Simulation summary

Task: estimate the DFT-PBEsol result for trigonal ZrTi2N3 [P-3m1].
Answer: D(E) averaged from about 0.4 eV below to about 0.4 eV above EF 0.377 states/eV per atom

Q: What does hybrid DFT (HSE06) give for a Zn(Ni) center in cubic ScNi4Au [F-43m] (x_Zn = 3.12%)?
A: The D(E) averaged from about 0.4 eV below to about 0.4 eV above EF is 0.502 states/eV per atom.

Task: estimate the vdW-DF3-opt1 result for purple plague (AuAl2) (remark: doubtful).
Answer: D(E) averaged from about 0.4 eV below to about 0.4 eV above EF 0.339 states/eV per atom

Task: estimate the DFT (r2SCAN) result for tetragonal ScPd4CuGa2 [P4/mmm].
Answer: D(E) averaged from about 0.4 eV below to about 0.4 eV above EF 0.468 states/eV per atom

Q: What does hybrid DFT (HSE06) give for a Hf(Ti) center in orthorhombic Ti2Pt3Ni3 [Pmmm] (1 of 8 replaced)?
A: The D(E) averaged from about 0.4 eV below to about 0.4 eV above EF is 0.276 states/eV per atom.

Task: estimate the BLYP result for a Hf(In) center in tetragonal indium monobismuthide [P4/nmm] (1 of 16 replaced).
Answer: D(E) averaged from about 0.4 eV below to about 0.4 eV above EF 0.326 states/eV per atom

Q: What does DFT (r2SCAN) give for a neutral Va(Co) center (next to 7 Si) in rhombohedral Ru3Co5Si8 [R3] (supercell size: 32 atoms)?
A: The D(E) averaged from about 0.4 eV below to about 0.4 eV above EF is 0.276 states/eV per atom, the spin polarization near the Fermi level is -24.69 %, the total spin magnetic moment of the cell is 6.791 μB and the largest on-site spin moment is 0.967 μB.

Task: estimate the hybrid DFT (HSE06) result for a Cu(Pt) center (next to 4 Mn and 8 Pt) in tetragonal YMnPt6 [P4/mmm] (1 of 24 replaced).
Answer: D(E) averaged from about 0.4 eV below to about 0.4 eV above EF 0.493 states/eV per atom, spin polarization near the Fermi level -6.78 % and largest on-site spin moment 4.411 μB

Q: What does DFT (r2SCAN) give for a N(O) center (4-fold site) in trigonal NaBa2Ta3O9 [P-3m1] (1 of 18 replaced)?
A: The D(E) averaged from about 0.4 eV below to about 0.4 eV above EF is 0.178 states/eV per atom.

Task: estimate the DFT (r2SCAN) result for trigonal Hf2TaS4Se2 [P-3m1].
Answer: D(E) averaged from about 0.4 eV below to about 0.4 eV above EF 0.257 states/eV per atom

Q: What does r2SCAN+SOC give for BaYB12 [Fm-3m]?
A: The D(E) averaged from about 0.4 eV below to about 0.4 eV above EF is 0.070 states/eV per atom.

Q: What does BEEF-vdW give for a Si(Sn) center in rhombohedral SnGe11 [R3] (1 of 4 replaced)?
A: The D(E) averaged from about 0.4 eV below to about 0.4 eV above EF is 0.056 states/eV per atom.

Task: estimate the r2SCAN-L result for orthorhombic HfZr2PtAu2Al3 [Amm2].
Answer: D(E) averaged from about 0.4 eV below to about 0.4 eV above EF 0.415 states/eV per atom

Task: estimate the GAM result for cubic Sc3Ga [Pm-3m].
Answer: D(E) averaged from about 0.4 eV below to about 0.4 eV above EF 1.344 states/eV per atom

Task: estimate the DFT (r2SCAN) result for a Nb(Ag) center (site 1 of 2) in 4H-elemental silver [P6_3/mmc] (1 of 36 replaced).
Answer: D(E) averaged from about 0.4 eV below to about 0.4 eV above EF 0.356 states/eV per atom

Q: What does r2SCAN+SOC give for orthorhombic Ti2PdSiGe [Pmc2_1]?
A: The D(E) averaged from about 0.4 eV below to about 0.4 eV above EF is 0.579 states/eV per atom and the ΔE_mix vs. P4/mbm Ti2PdSi2 and P4/mbm Ti2PdGe2 is 1.674 meV per atom.

Q: What does r2SCAN+rVV10 give for monoclinic Ba4PdAu [C2/c]?
A: The D(E) averaged from about 0.4 eV below to about 0.4 eV above EF is 0.780 states/eV per atom.

Task: estimate the DFT (LDA) result for monoclinic NbSn2S6 [C2/m].
Answer: D(E) averaged from about 0.4 eV below to about 0.4 eV above EF 0.289 states/eV per atom

Task: estimate the hybrid DFT (HSE06) result for a neutral Pd-on-Sn antisite (site 5 of 5) in PdAu2Cu4Sn5 [P3m1] (36-atom cell).
Answer: D(E) averaged from about 0.4 eV below to about 0.4 eV above EF 0.331 states/eV per atom

Q: What does DFT (r2SCAN) give for tetragonal zirconium(I) fluoride [P4_2/mmc]?
A: The D(E) averaged from about 0.4 eV below to about 0.4 eV above EF is 0.720 states/eV per atom.

Q: What does DFT (LDA) give for rock-salt hafnium monocarbide [Fm-3m]?
A: The D(E) averaged from about 0.4 eV below to about 0.4 eV above EF is 0.145 states/eV per atom.

Q: What does hybrid DFT (HSE06) give for Zr5Pt3 [P63/mcm]?
A: The D(E) averaged from about 0.4 eV below to about 0.4 eV above EF is 0.644 states/eV per atom.

Q: What does optB86b-vdW give for a Ta(Ti) center in tetragonal Ti2SiAs3 [P-4m2] (1 of 8 replaced)?
A: The D(E) averaged from about 0.4 eV below to about 0.4 eV above EF is 0.339 states/eV per atom.

Q: What does HSE03 give for Y substituting for La (18-fold site) in LaCo4B [P6/mmm] (1 in 6)?
A: The D(E) averaged from about 0.4 eV below to about 0.4 eV above EF is 0.435 states/eV per atom, the spin polarization near the Fermi level is -27.12 %, the total spin magnetic moment of the cell is 29.9 μB and the largest on-site spin moment is 1.946 μB.

Task: estimate the optB88-vdW result for a neutral Va(La) center in tetragonal LaRhAsO [P4/nmm] (supercell size: 32 atoms).
Answer: D(E) averaged from about 0.4 eV below to about 0.4 eV above EF 0.379 states/eV per atom

Q: What does hybrid DFT (HSE06) give for Co substituting for Cu (8-fold site) in CuFeSb [R3m] (1 in 8)?
A: The D(E) averaged from about 0.4 eV below to about 0.4 eV above EF is 0.306 states/eV per atom, the spin polarization near the Fermi level is -12.94 % and the largest on-site spin moment is 3.168 μB.

Task: estimate the DFT-PBEsol result for Ti substituting for Hf (3-fold site) in Hf4CrN3 [P63/mmc] (4.17% Ti).
Answer: D(E) averaged from about 0.4 eV below to about 0.4 eV above EF 0.464 states/eV per atom, spin polarization near the Fermi level 3.32 %, total spin magnetic moment of the cell 7.578 μB and largest on-site spin moment 2.475 μB

Q: What does v2-sregTM give for niobium gallium carbide MAX phase?
A: The D(E) averaged from about 0.4 eV below to about 0.4 eV above EF is 0.399 states/eV per atom.

Q: What does DFT (LDA) give for Sr2Ni4Ga3Sn [C222]?
A: The D(E) averaged from about 0.4 eV below to about 0.4 eV above EF is 0.587 states/eV per atom.

Task: estimate the hybrid DFT (HSE06) result for Hf substituting for Co in Heusler MnCo2Si [Fm-3m] (1 in 16).
Answer: D(E) averaged from about 0.4 eV below to about 0.4 eV above EF 0.258 states/eV per atom, spin polarization near the Fermi level 15.63 %, total spin magnetic moment of the cell 41.67 μB and largest on-site spin moment 3.586 μB

Task: estimate the v2-sregTM result for rhombohedral Nb7Ir6 [R-3m].
Answer: D(E) averaged from about 0.4 eV below to about 0.4 eV above EF 0.854 states/eV per atom

Q: What does HSE12 give for Na substituting for Ca in Ca4AlSn3 [C2/c] (1 in 16) (remark: doubtful)?
A: The D(E) averaged from about 0.4 eV below to about 0.4 eV above EF is 0.132 states/eV per atom.